Simulation summary

Calculations on an O atom (bonded to 3 Ga; 3.19 Å from the defect) at an O vacancy holding one H (charge +1; as H on metal; the missing O was bonded to 1 In and 2 Ga; nearest metals Ga at 1.6 Å, In at 2.3 Å, Ga at 2.7 Å, Ga at 2.9 Å and Ga at 3.2 Å) in amorphous In-Ga oxide (In:Ga = 1:5) with DFT (r2SCAN) (remark: not checked against measurements; a learned potential made the glass; includes a lasting rearrangement of the glass; without the cell's charged background, about 0.2 eV higher per unit of positive charge; with the core hole its sign may differ) yield an initial-state O 1s core-level binding energy shift relative to the O average in the defect-free film of 0.57 eV and a defect-induced initial-state shift in the O 1s binding energy of the same atom of 0.59 eV.
With DFT (r2SCAN), we obtain for an O atom (bonded to 3 Ga; 3.73 Å from the defect) at interstitial H (charge -1; as H on metal; nearest metals Ga at 1.6 Å, Ga at 2.8 Å, Ga at 2.9 Å, Ga at 3.0 Å and Ga at 3.2 Å) in Ga2O3 in the amorphous state (remark: not checked against measurements; a learned potential made the glass; usually not the lowest form at this charge; without the cell's charged background, about 0.2 eV higher per unit of positive charge; with the core hole its sign may differ) an initial-state O 1s core-level binding energy shift relative to the O average in the defect-free film of 0.09 eV and a defect-induced initial-state shift in the O 1s binding energy of the same atom of -0.03 eV.
With DFT (r2SCAN), we obtain for an O atom (bonded to 3 In; 2.81 Å from the defect) at an O vacancy (charge 0; the missing O was bonded to 2 In and 1 Ga; nearest metals In at 1.6 Å, Ga at 1.7 Å, In at 2.2 Å, In at 3.1 Å and Zn at 3.5 Å) in a-In–Ga–Zn–O with cation ratio In:Ga:Zn = 3:1:1 (remark: not checked against measurements; a learned potential made the glass; with the core hole its sign may differ) an initial-state O 1s core-level binding energy shift relative to the O average in the defect-free film of 0.45 eV and a defect-induced initial-state shift in the O 1s binding energy of the same atom of 0.23 eV.
With DFT (r2SCAN), we obtain for an O atom (bonded to 1 In and 2 Ga; to 2 In and 2 Ga without the defect; 2.63 Å from the defect) at interstitial H (charge +1; as a hydroxyl; nearest metals Ga at 2.4 Å, Zn at 2.4 Å, Zn at 2.6 Å, In at 2.6 Å and In at 2.7 Å) in amorphous In-Ga-Zn oxide (In:Ga:Zn = 3:2:1) (remark: not checked against measurements; a learned potential made the glass; without the cell's charged background, about 0.2 eV higher per unit of positive charge; with the core hole its sign may differ) an initial-state O 1s core-level binding energy shift relative to the O average in the defect-free film of 0.07 eV and a defect-induced initial-state shift in the O 1s binding energy of the same atom of -0.28 eV.
With DFT (r2SCAN), we obtain for an O atom (bonded to 4 In; to 3 In without the defect; 3.95 Å from the defect) at interstitial H (charge -1; as a hydroxyl; nearest metals In at 2.5 Å, In at 2.6 Å, In at 2.6 Å, In at 2.7 Å and In at 3.0 Å) in In2O3 in the amorphous state (remark: not checked against measurements; a learned potential made the glass; it may ionize in a larger cell; metals trap two of the electrons, and in HSE06 such forms are almost never as stable as charge +1; includes a lasting rearrangement of the glass; without the cell's charged background, about 0.2 eV higher per unit of positive charge; with the core hole its sign may differ) an initial-state O 1s core-level binding energy shift relative to the O average in the defect-free film of -0.32 eV and a defect-induced initial-state shift in the O 1s binding energy of the same atom of -0.42 eV.
With DFT (r2SCAN), we obtain for an O atom (bonded to 1 Ga and 2 Zn; to 1 In, 1 Ga and 1 Zn without the defect; 2.12 Å from the defect) at an O vacancy (charge +2; the missing O was bonded to 1 In and 2 Zn; nearest metals Zn at 2.0 Å, In at 2.2 Å, Zn at 2.4 Å, Ga at 2.7 Å and Ga at 2.7 Å) in InGaZnO4 in the amorphous state (remark: not checked against measurements; a learned potential made the glass; without the cell's charged background, about 0.2 eV higher per unit of positive charge; with the core hole its sign may differ) an initial-state O 1s core-level binding energy shift relative to the O average in the defect-free film of -0.11 eV and a defect-induced initial-state shift in the O 1s binding energy of the same atom of -0.13 eV.
Calculations on an O atom (bonded to 1 In and 2 Ga; 2.40 Å from the defect) at an O vacancy (charge +2; the missing O was bonded to 1 In and 2 Ga; nearest metals Ga at 2.0 Å, Ga at 2.1 Å, In at 2.2 Å, Ga at 3.3 Å and Ga at 3.5 Å) in In-Ga-O in the amorphous phase (In:Ga at. ratio 1:2) with DFT (r2SCAN) (remark: not checked against measurements; a learned potential made the glass; without the cell's charged background, about 0.2 eV higher per unit of positive charge; with the core hole its sign may differ) yield an initial-state O 1s core-level binding energy shift relative to the O average in the defect-free film of 0.22 eV and a defect-induced initial-state shift in the O 1s binding energy of the same atom of 0.49 eV.
With DFT (r2SCAN), we obtain for an O atom (bonded to 3 Ga; to 2 Ga without the defect; 3.70 Å from the defect) at interstitial H (charge -1; as H on metal; nearest metals Ga at 1.7 Å, Ga at 1.9 Å, Ga at 2.7 Å, Ga at 3.3 Å and Ga at 3.4 Å) in Ga-Zn-O in the amorphous phase (Ga:Zn at. ratio 5:1) (remark: not checked against measurements; a learned potential made the glass; usually not the lowest form at this charge; without the cell's charged background, about 0.2 eV higher per unit of positive charge; with the core hole its sign may differ) an initial-state O 1s core-level binding energy shift relative to the O average in the defect-free film of -0.72 eV and a defect-induced initial-state shift in the O 1s binding energy of the same atom of 0.01 eV.
With DFT (r2SCAN), we obtain for an O atom (bonded to 2 Ga and 1 Zn; 3.60 Å from the defect) at an O vacancy holding one H (charge +1; as H on metal; the missing O was bonded to 2 Ga and 1 Zn; nearest metals Ga at 1.6 Å, Ga at 2.0 Å, Zn at 2.5 Å, Zn at 3.1 Å and Zn at 3.3 Å) in amorphous Ga-Zn oxide (Ga:Zn = 1:1) (remark: not checked against measurements; a learned potential made the glass; without the cell's charged background, about 0.2 eV higher per unit of positive charge; with the core hole its sign may differ) an initial-state O 1s core-level binding energy shift relative to the O average in the defect-free film of 0.14 eV and a defect-induced initial-state shift in the O 1s binding energy of the same atom of -0.14 eV.
Calculations on an O atom (bonded to 3 Ga and 1 Zn; to 2 Ga and 1 Zn without the defect; 3.47 Å from the defect) at interstitial H (charge -1; as a hydroxyl; nearest metals Zn at 2.4 Å, Ga at 2.4 Å, Ga at 2.4 Å, Zn at 2.5 Å and Ga at 2.6 Å) in amorphous Ga-Zn oxide (Ga:Zn = 2:1) with DFT (r2SCAN) (remark: not checked against measurements; a learned potential made the glass; metals trap two of the electrons; includes a lasting rearrangement of the glass; without the cell's charged background, about 0.2 eV higher per unit of positive charge; with the core hole its sign may differ) yield an initial-state O 1s core-level binding energy shift relative to the O average in the defect-free film of -0.56 eV and a defect-induced initial-state shift in the O 1s binding energy of the same atom of 0.08 eV.
Calculations on an O atom (bonded to 1 In and 2 Ga; 3.16 Å from the defect) at an O vacancy holding two H (charge 0; as two H on metals; the missing O was bonded to 1 In, 2 Ga and 1 Zn; nearest metals Ga at 2.0 Å, Ga at 2.2 Å, In at 2.3 Å, Zn at 2.8 Å and Ga at 3.4 Å) in amorphous In-Ga-Zn oxide (In:Ga:Zn = 2:3:1) with DFT (r2SCAN) (remark: not checked against measurements; a learned potential made the glass; with the core hole its sign may differ) yield an initial-state O 1s core-level binding energy shift relative to the O average in the defect-free film of -0.24 eV and a defect-induced initial-state shift in the O 1s binding energy of the same atom of -0.17 eV.
Calculations on an O atom (bonded to 1 In and 2 Ga; 3.96 Å from the defect) at interstitial H (charge +1; as a hydroxyl; nearest metals Ga at 2.5 Å, Ga at 2.6 Å, Ga at 2.6 Å, Ga at 3.1 Å and Ga at 3.2 Å) in amorphous In-Ga-Zn oxide (In:Ga:Zn = 1:4:1) with DFT (r2SCAN) (remark: not checked against measurements; a learned potential made the glass; without the cell's charged background, about 0.2 eV higher per unit of positive charge; with the core hole its sign may differ) yield an initial-state O 1s core-level binding energy shift relative to the O average in the defect-free film of -0.11 eV and a defect-induced initial-state shift in the O 1s binding energy of the same atom of 0.12 eV.
With DFT (r2SCAN), we obtain for an O atom (bonded to 1 In and 3 Zn; 2.85 Å from the defect) at an O vacancy holding two H (charge 0; as two H on metals; the missing O was bonded to 4 Zn; nearest metals Zn at 1.7 Å, Zn at 2.0 Å, Zn at 2.1 Å, Zn at 2.6 Å and In at 3.1 Å) in In-Zn-O in the amorphous phase (In:Zn at. ratio 1:5) (remark: not checked against measurements; a learned potential made the glass; with the core hole its sign may differ) an initial-state O 1s core-level binding energy shift relative to the O average in the defect-free film of 0.13 eV and a defect-induced initial-state shift in the O 1s binding energy of the same atom of -0.11 eV.
Calculations on an O atom (bonded to 4 Zn; 2.97 Å from the defect) at an O vacancy holding one H (charge +1; as H on metal; the missing O was bonded to 1 Ga and 3 Zn; nearest metals Zn at 1.9 Å, Ga at 2.0 Å, Zn at 2.0 Å, Zn at 2.4 Å and Zn at 3.1 Å) in Ga-Zn-O in the amorphous phase (Ga:Zn at. ratio 1:5) with DFT (r2SCAN) (remark: not checked against measurements; a learned potential made the glass; without the cell's charged background, about 0.2 eV higher per unit of positive charge; with the core hole its sign may differ) yield an initial-state O 1s core-level binding energy shift relative to the O average in the defect-free film of -0.11 eV and a defect-induced initial-state shift in the O 1s binding energy of the same atom of 0.42 eV.
With DFT (r2SCAN), we obtain for an O atom (bonded to 2 In and 1 Zn; to 2 In, 1 Ga and 1 Zn without the defect; 2.93 Å from the defect) at an O vacancy (charge 0; the missing O was bonded to 2 Ga and 1 Zn; nearest metals Ga at 1.3 Å, Zn at 1.9 Å, Ga at 2.7 Å, Zn at 2.8 Å and In at 3.4 Å) in a-In–Ga–Zn–O with cation ratio In:Ga:Zn = 2:1:2 (remark: not checked against measurements; a learned potential made the glass; includes a lasting rearrangement of the glass; with the core hole its sign may differ) an initial-state O 1s core-level binding energy shift relative to the O average in the defect-free film of -0.93 eV and a defect-induced initial-state shift in the O 1s binding energy of the same atom of -0.74 eV.
Calculations on an O atom (bonded to 2 Ga and 1 Zn; 3.40 Å from the defect) at interstitial H (charge -1; as a hydroxyl; nearest metals Ga at 2.3 Å, Zn at 2.4 Å, Zn at 2.6 Å, Zn at 2.7 Å and Zn at 3.0 Å) in amorphous Ga-Zn oxide (Ga:Zn = 1:2) with DFT (r2SCAN) (remark: not checked against measurements; a learned potential made the glass; metals trap two of the electrons, and in HSE06 such forms are almost never as stable as charge +1; includes a lasting rearrangement of the glass; without the cell's charged background, about 0.2 eV higher per unit of positive charge; with the core hole its sign may differ) yield an initial-state O 1s core-level binding energy shift relative to the O average in the defect-free film of 0.03 eV and a defect-induced initial-state shift in the O 1s binding energy of the same atom of 0.14 eV.
Calculations on an O atom (bonded to 4 Zn; 2.51 Å from the defect) at an O vacancy holding one H (charge -1; as H on metal; the missing O was bonded to 2 In and 2 Zn; nearest metals In at 1.4 Å, In at 2.3 Å, Zn at 2.4 Å, Zn at 3.1 Å and Zn at 3.1 Å) in a-In–Ga–Zn–O with cation ratio In:Ga:Zn = 2:1:3 with DFT (r2SCAN) (remark: not checked against measurements; a learned potential made the glass; it may ionize in a larger cell; metals trap two of the electrons, and in HSE06 such forms are almost never as stable as charge +1; without the cell's charged background, about 0.2 eV higher per unit of positive charge; with the core hole its sign may differ) yield an initial-state O 1s core-level binding energy shift relative to the O average in the defect-free film of -0.14 eV and a defect-induced initial-state shift in the O 1s binding energy of the same atom of -0.48 eV.
With DFT (r2SCAN), we obtain for an O atom (bonded to 2 Ga and 1 Zn; 3.02 Å from the defect) at interstitial H (charge -1; as H on metal; nearest metals In at 1.7 Å, Ga at 1.8 Å, Ga at 2.5 Å, Zn at 3.1 Å and Ga at 3.4 Å) in a-In–Ga–Zn–O with cation ratio In:Ga:Zn = 1:2:1 (remark: not checked against measurements; a learned potential made the glass; usually not the lowest form at this charge; includes a lasting rearrangement of the glass; without the cell's charged background, about 0.2 eV higher per unit of positive charge; with the core hole its sign may differ) an initial-state O 1s core-level binding energy shift relative to the O average in the defect-free film of 0.25 eV and a defect-induced initial-state shift in the O 1s binding energy of the same atom of 0.33 eV.
Calculations on an O atom (bonded to 1 In and 2 Zn; 3.76 Å from the defect) at an O vacancy (charge 0; the missing O was bonded to 5 Zn; nearest metals Zn at 1.7 Å, Zn at 1.8 Å, Zn at 2.0 Å, Zn at 2.1 Å and Zn at 2.5 Å) in In-Zn-O in the amorphous phase (In:Zn at. ratio 1:2) with DFT (r2SCAN) (remark: not checked against measurements; a learned potential made the glass; it may ionize in a larger cell; with the core hole its sign may differ) yield an initial-state O 1s core-level binding energy shift relative to the O average in the defect-free film of -0.40 eV and a defect-induced initial-state shift in the O 1s binding energy of the same atom of 0.13 eV.
Calculations on an O atom (bonded to 2 In and 1 Ga; 3.25 Å from the defect) at interstitial H (charge -1; as a hydroxyl; nearest metals Ga at 2.3 Å, In at 2.4 Å, Ga at 2.6 Å, In at 2.6 Å and In at 3.4 Å) in In-Ga-O in the amorphous phase (In:Ga at. ratio 3:1) with DFT (r2SCAN) (remark: not checked against measurements; a learned potential made the glass; it may ionize in a larger cell; metals trap two of the electrons, and in HSE06 such forms are almost never as stable as charge +1; without the cell's charged background, about 0.2 eV higher per unit of positive charge; with the core hole its sign may differ) yield an initial-state O 1s core-level binding energy shift relative to the O average in the defect-free film of 0.03 eV and a defect-induced initial-state shift in the O 1s binding energy of the same atom of 0.02 eV.
Calculations on an O atom (bonded to 1 In and 3 Zn; 3.10 Å from the defect) at an O vacancy (charge +2; the missing O was bonded to 2 In and 2 Zn; nearest metals In at 2.2 Å, Zn at 2.5 Å, Zn at 2.5 Å, Zn at 2.9 Å and Zn at 3.2 Å) in a-In–Ga–Zn–O with cation ratio In:Ga:Zn = 5:1:6 with DFT (r2SCAN) (remark: not checked against measurements; a learned potential made the glass; includes a lasting rearrangement of the glass; without the cell's charged background, about 0.2 eV higher per unit of positive charge; with the core hole its sign may differ) yield an initial-state O 1s core-level binding energy shift relative to the O average in the defect-free film of 0.25 eV and a defect-induced initial-state shift in the O 1s binding energy of the same atom of 0.25 eV.
With DFT (r2SCAN), we obtain for an O atom (bonded to 4 In; 3.55 Å from the defect) (the lower in shift of 2 such) at interstitial H (charge -1; as H on metal; nearest metals In at 1.8 Å, Zn at 1.9 Å, In at 2.8 Å, Zn at 2.9 Å and In at 2.9 Å) in amorphous In-Zn oxide (In:Zn = 5:1) (remark: not checked against measurements; a learned potential made the glass; usually not the lowest form at this charge; without the cell's charged background, about 0.2 eV higher per unit of positive charge; with the core hole its sign may differ) an initial-state O 1s core-level binding energy shift relative to the O average in the defect-free film of -0.09 eV and a defect-induced initial-state shift in the O 1s binding energy of the same atom of 0.01 eV.
Calculations on an O atom (bonded to 2 In, 1 Ga and 1 Zn; 2.92 Å from the defect) at an O vacancy holding one H (charge +1; as H on metal; the missing O was bonded to 2 In and 2 Zn; nearest metals In at 1.9 Å, Zn at 2.0 Å, Zn at 2.2 Å, In at 3.0 Å and Ga at 3.0 Å) in a-In–Ga–Zn–O with cation ratio In:Ga:Zn = 1:1:4 with DFT (r2SCAN) (remark: not checked against measurements; a learned potential made the glass; without the cell's charged background, about 0.2 eV higher per unit of positive charge; with the core hole its sign may differ) yield an initial-state O 1s core-level binding energy shift relative to the O average in the defect-free film of 0.25 eV and a defect-induced initial-state shift in the O 1s binding energy of the same atom of 0.24 eV.
With DFT (r2SCAN), we obtain for an O atom (bonded to 3 In and 1 Zn; 3.84 Å from the defect) at an O vacancy (charge +2; the missing O was bonded to 2 In and 2 Zn; nearest metals In at 2.1 Å, Zn at 2.2 Å, In at 2.6 Å, Zn at 2.8 Å and In at 3.4 Å) in amorphous In-Ga-Zn oxide (In:Ga:Zn = 5:1:3) (remark: not checked against measurements; a learned potential made the glass; without the cell's charged background, about 0.2 eV higher per unit of positive charge; with the core hole its sign may differ) an initial-state O 1s core-level binding energy shift relative to the O average in the defect-free film of -0.10 eV and a defect-induced initial-state shift in the O 1s binding energy of the same atom of -0.19 eV.
Calculations on an O atom (bonded to 2 Ga and 2 Zn; 3.27 Å from the defect) at an O vacancy with one H 3.9 Å away (charge -1; as H on metal; the missing O was bonded to 2 Ga and 1 Zn; the metals nearest to the vacant site are Zn at 1.2 Å, Ga at 1.8 Å, Ga at 2.2 Å, Zn at 3.1 Å and Zn at 3.6 Å) in a-In–Ga–Zn–O with cation ratio In:Ga:Zn = 1:3:2 with DFT (r2SCAN) (remark: not checked against measurements; a learned potential made the glass; metals trap two of the electrons, and in HSE06 such forms are almost never as stable as charge +1; includes a lasting rearrangement of the glass; without the cell's charged background, about 0.2 eV higher per unit of positive charge; with the core hole its sign may differ) yield an initial-state O 1s core-level binding energy shift relative to the O average in the defect-free film of 0.24 eV and a defect-induced initial-state shift in the O 1s binding energy of the same atom of -0.25 eV.
Calculations on an O atom (of a hydroxyl; neighbours Ga at 1.93 Å (which has 4 O), Zn at 2.06 Å (4 O), In at 2.31 Å (6 O); H at 0.982 Å; 0.98 Å from the defect) at interstitial H (charge +1; as a hydroxyl; nearest metals Ga at 2.4 Å, Zn at 2.5 Å, Ga at 2.7 Å, Zn at 2.8 Å and In at 2.9 Å) in amorphous In-Ga-Zn oxide (In:Ga:Zn = 1:1:2) with DFT (r2SCAN) (remark: not checked against measurements; a learned potential made the glass; without the cell's charged background, about 0.2 eV higher per unit of positive charge; with the core hole its sign may differ) yield an initial-state O 1s core-level binding energy shift relative to the O average in the defect-free film of 1.64 eV and a defect-induced initial-state shift in the O 1s binding energy of the same atom of 2.03 eV.
Calculations on an O atom (bonded to 2 In and 1 Ga; 2.80 Å from the defect) at an O vacancy with one H 4.3 Å away (charge -1; as H on metal; the missing O was bonded to 1 In and 2 Ga; the metals nearest to the vacant site are Ga at 1.6 Å, Ga at 1.7 Å, In at 1.8 Å, Ga at 2.7 Å and Ga at 4.2 Å) in In-Ga-O in the amorphous phase (In:Ga at. ratio 1:1) with DFT (r2SCAN) (remark: not checked against measurements; a learned potential made the glass; metals trap two of the electrons, and in HSE06 such forms are almost never as stable as charge +1; without the cell's charged background, about 0.2 eV higher per unit of positive charge; with the core hole its sign may differ) yield an initial-state O 1s core-level binding energy shift relative to the O average in the defect-free film of -0.14 eV and a defect-induced initial-state shift in the O 1s binding energy of the same atom of -0.04 eV.